r2SCAN on r2SCAN+rVV10 geometries run on unsupported (001) nanosheet comprising 6 cationic layers of orthorhombic Pca21-HfO2, polar axis c, 1×2 cell, with 2 × (OH⁻ added on the positive face and H⁺ added on the negative face), doped with 2 Sc for Hf and 1 O vacancy per 52 Å² cell, dopants in the outermost cation layer at the polarization's negative face (remark: not checked against measurements) finished: solution energy (taking up bixbyite Sc2O3 and giving off monoclinic HfO2) = -0.284 eV per Sc
LAK run on Ni2TiSn (Fm-3m), r2SCAN structure (remark: the lattice has imaginary phonons at 295 K in one or more functionals) finished: ρ₀λ product (constant mean free path approximation) = 13.3 ×10⁻¹⁶ Ω m²
G0W0@r2SCAN on r2SCAN+rVV10 geometries run on wurtzite-structure GaN, (0001) film at -3% biaxial strain (remark: the same calculation in HSE06 missed its lab check) finished: calculated band gap = 3.7 eV
PBE0-D3(BJ) run on gas-phase reaction Be(NEtMe)2 → BeH(NEtMe) + MeN=CHMe (remark: not checked against measurements) finished: ΔrH(298 K) = 180.4 kJ/mol, molar reaction entropy Δ_rS_m at 298 K and 1 bar = 175 J/(mol K)
r2SCAN run on wurtzite-type AlN with zinc substituted on 8.33% and zirconium on 8.33% of the cation sites, (0001) film at +1% biaxial strain, one quasi-random Al40Zn4Zr4N48 cell (remark: not checked against measurements) finished: unit-cell edge length a = 3.200 Å, unit-cell parameter c = 4.984 Å
PBEsol on r2SCAN geometries run on SiC (silicon carbide) (P63mc), (3,1) single Shockley-type stacking fault on (0001), 4H polytype, Zhdanov numbers counted towards the Si face, with 2×10²⁰ free holes per cm³ (remark: not checked against measurements) finished: planar fault energy = 17.2 mJ/m²
r2SCAN run on am-Ga2O3, O atom (bonded to 3 Ga; 2.72 Å from the defect) at an O vacancy holding one H (charge +1; as H on metal; the missing O was bonded to 3 Ga; nearest metals Ga at 1.7 Å, Ga at 1.9 Å, Ga at 2.1 Å, Ga at 3.3 Å and Ga at 3.4 Å) (remark: not checked against measurements; a learned potential made the glass; without the cell's charged background, about 0.2 eV higher per unit of positive charge; with the core hole its sign may differ) finished: O 1s binding energy shift in the initial-state approximation, relative to the O mean in the pristine film = 0.10 eV, initial-state O 1s core-level binding energy shift relative to the same atom in the defect-free structure = -0.16 eV
harmonic transition-state theory on r2SCAN+rVV10//rev-vdW-DF2 run on loss of one Cl atom from adsorbed TaCl3 to the surface, forming TaCl2* and Cl*, on Si-terminated TaSi2(10-12) (remark: the same calculation in rev-vdW-DF2 missed its lab check on barriers; the surface itself rearranges; the saddle is mainly another motion than the bond's breaking) finished: log10 of the rate constant of the forward reaction in s⁻¹ at 200 °C = 6.5, log10 of the rate constant of the forward reaction in s⁻¹ at 300 °C = 7.6, log10 of the rate constant of the forward reaction in s⁻¹ at 400 °C = 8.4
HSE06 run on corundum (aluminum oxide), V(Al), charge -1, spin 1, about C1 symmetry, nucleus: O with 3 Al at 1.77 to 1.84 Å, 3.12 Å from the atom with the most spin (remark: the sign means little, as η is near 1) finished: CQ(¹⁷O) = -1.86 MHz, asymmetry parameter η = 0.93
transition-state theory on ωB97M-V//r2SCAN+rVV10 run on amorphous TiO2 with 4.1×10¹⁴ OH/cm², reaction C5H13O2Si* + H* → C3H8 + C2H6O2Si* at a full inhibitor layer of trimethoxy(propyl)silane (bound by Si(nPr)(OMe)3 + H* → SiC5H13O2* + CH4O; 2.0 per nm²), 1.46 nm² cell (remark: r2SCAN+rVV10 missed its lab check on layers' densities and losses; a higher saddle may lie on the way; one patch of a glass that a learned potential made; other bonds change too) finished: Arrhenius activation energy for the forward reaction (250 °C) = 2.11 eV, log10(kf/s⁻¹) at 250 °C = -6.9, log10(k_rev/s⁻¹) at 250 °C = -7.8
r2SCAN run on Pd2Al3 (P-3m1), substitutional Pd on the Al sublattice paired with a single Al vacancy (remark: not checked against measurements; its lowest form is 2 × Al vacancy plus Pd interstitial) finished: binding energy (2 × Al vacancy and Pd interstitial, positive means attraction) = 0.47 eV
r2SCAN-D4//ωB97X-D3(BJ) run on the gas-phase dissociative ionization e⁻ + CH2FO → HCOF⁺ + H + 2 e⁻, parent molecule: fluoromethoxy radical (remark: not checked against measurements) finished: thermochemical onset at 0 K = 12.66 eV
a mean-field microkinetic model on optB88-vdW//rev-vdW-DF2 (worse than guessing on published processes) run on thermal ALD of Rh on Rh(111) from Rh(cod)Cp, then H2O2, doses: 10 Pa for 2 s then 100 Pa for 10 s, with 5 s purges, cod: 1,5-cyclooctadiene (remark: this model missed its lab check; the model has no sink for the precursor's carbon, so any that stays limits growth) finished: T_min of the ALD window (scan range 50–400 °C) = 225 °C
r2SCAN run on t-phase Hf0.5Zr0.5O2 (P42/nmc) with 18.8% Gd (cation-site basis) and 4.69% compensating O vacancies (O-site basis), stress-free, one quasi-random Hf13Zr13Gd6O61 cell (remark: not checked against measurements; the tetragonal cell is distorted, and is tetragonal only on average; nearer to cubic than to tetragonal; 4f levels left out) finished: calculated band gap (counting any defect levels) = 4.4 eV
LDA run on antipolar orthorhombic (Pbca) Hf0.5Zr0.5O2 with Ga on 6.25% of the cation sites, Sc on 6.25% of the cation sites and compensating vacancies on 3.12% of the O sites, stress-free, one quasi-random Hf14Zr14Ga2Sc2O62 cell (remark: not checked against measurements) finished: shortest lattice parameter of the pseudocubic cell = 4.977 Å, second-longest pseudocubic lattice parameter = 5.009 Å, longest pseudocubic axis = 5.143 Å
RPBE//rev-vdW-DF2 run on the reaction Mo(CH2CHCH2)Cp(CO)2* → Mo(cyclo[CCHCHCHCH])(CH2CHCH2)(CO)2* + H* on Mo(111) (remark: this method puts whole depositions too far uphill) finished: ΔE of reaction with adsorbates at infinite separation = -1.22 eV
r2SCAN on r2SCAN+rVV10 geometries run on unsupported (001) nanosheet comprising 6 cationic layers of orthorhombic Pca21-HfO2, polar axis c, 1×2 cell, with 2 × (OH⁻ added on the positive face and H⁺ added on the negative face), doped with 1 La for Hf and 1 interstitial H per 52 Å² cell, dopants in the middle layers (remark: not checked against measurements; sensitive to the arrangement of H; its sign can depend on which middle layer the dopants took) finished: Δ[E_vac(+P face) − E_vac(−P face)] on doping = -1.16 eV
PBE0-D3(BJ)//ωB97X-D3(BJ) run on reactant complex of the gas-phase insertion MoH2Cp2 + SiF2 → MoH(SiHF2)Cp2, singlet (remark: not checked against measurements) finished: enthalpy change from the free reactants at 298 K = -61.5 kJ/mol
ωB97X-D3(BJ) run on gaseous Si(allyl)H3⁺, doublet, cation of: (allyl)silane finished: Si Hirshfeld charge = 0.47 e, net charge on the allyl group from Hirshfeld population analysis = 0.60 e, Hirshfeld charge on each terminal H atom bonded to the central Si = -0.01 e, Hirshfeld spin population ρ_spin(Si) = 0.11, Hirshfeld spin population on the allyl ligand = 0.86, Hirshfeld spin population of each monatomic H ligand on the central Si = 0.03
RPBE on rescaled r2SCAN geometries run on Os (osmium) (P63/mmc), free-standing (11-20) nanofilm (thickness 1.1 nm), 8 atomic layers, 300 K, current along [1-100] (remark: not checked against measurements; the relaxation wasn't fully converged; functionals differ widely on its moments) finished: ballistic conductance per unit width for a Fermi level shift of -0.2 eV = 9.71 G₀/nm, ballistic conductance per unit width for a Fermi level shift of -0.1 eV = 9.83 G₀/nm, ballistic conductance per unit width for a Fermi level shift of +0.1 eV = 10.7 G₀/nm, ballistic conductance per unit width for a Fermi level shift of +0.2 eV = 9.99 G₀/nm
HSE06 ΔSCF on r2SCAN geometries run on indium zinc oxide (amorphous, 1 In per 5 Zn), Zn atom (neighbours O at 1.99, 2.00 and 2.04 Å; H at 1.66 Å; nearest metal Zn at 2.97 Å; 1.66 Å from the defect) at interstitial H (charge -1; as H on metal; nearest metals Zn at 1.7 Å, Zn at 1.7 Å, In at 2.7 Å, In at 3.0 Å and Zn at 3.0 Å) (remark: not checked against measurements; a learned potential made the glass; usually not the lowest form at this charge; without the cell's charged background, about 0.2 eV higher per unit of positive charge) finished: EB(Zn 2p) − ⟨EB(Zn 2p, defect-free film)⟩ = 0.30 eV
CCSD(T)//ωB97X-D3(BJ) run on MoH⁻ formation by electron attachment to gas-phase MoHCl with loss of a neutral chlorine atom (remark: not checked against measurements; a ground state's spin is unsure; spin-contaminated) finished: thermochemical onset at 0 K = 3.28 eV
HISS run on near-interface Ge dangling bond backed by three Ge, GeO2 on Ge(001), 1.5 Å into the Ge from interface 2, total charge +1, reaction: Ge-H + H on an anion → bare Ge + H2 (remark: one path at one site in one model; the end is hardly a minimum; not checked against measurements) finished: E_final − [E(isolated DB⁰) + E(H2, gas) + E(h⁺ at Ge VBM)] = 0.40 eV
ωB97M(2)//PBE0-D3(BJ) run on gas-phase reaction Co(MeCp)(cod) → Co(cod) + MeCp, cod: 1,5-cyclooctadiene (remark: not checked against measurements; far from the other functionals) finished: bond dissociation enthalpy at 298 K = 522.4 kJ/mol